{"formula": "tetragonal Zn2SbBr", "sg": "No. 122", "xc": "PBEsol", "calculated direct gap Eg,dir [eV]": 0.908}
{"formula": "rhombohedral Zn2Mg2SeTe3", "sg": "No. 160", "case": "uniaxially strained by -1% along [11-20]", "xc": "GW (G₀W₀@r2SCAN)", "calculated direct gap Eg,dir [eV]": 2.765}
{"formula": "trigonal LaAgCdAs2", "sg": "No. 156", "xc": "HSE06", "calculated direct gap Eg,dir [eV]": 1.073}
{"formula": "Mg2AsP7", "sg": "P1", "xc": "AM05", "calculated direct gap Eg,dir [eV]": 0.534}
{"formula": "rhombohedral Mg2Cd3S4Se", "sg": "No. 160", "case": "under biaxial strain of -1.5% in the (10-10) plane", "xc": "HSE06", "calculated direct gap Eg,dir [eV]": 2.111, "strain energy per atom [meV per atom]": 2.965, "mean in-plane stress σ∥ (positive = tensile) [GPa]": -1.260}
{"formula": "monoclinic SnPtS2TeSe", "sg": "No. 12", "case": "uniaxially strained by +2.4% along [010]", "xc": "MVS", "calculated direct gap Eg,dir [eV]": 1.042}
{"formula": "monoclinic NaAl2S3I", "sg": "No. 8", "xc": "HSE06", "calculated direct gap Eg,dir [eV]": 3.471}
{"formula": "tetragonal Mg2SeTe", "sg": "No. 122", "case": "+1.5% biaxial strain in (100), no Poisson relaxation", "xc": "evGW0@PBEsol", "calculated direct gap Eg,dir [eV]": 3.490}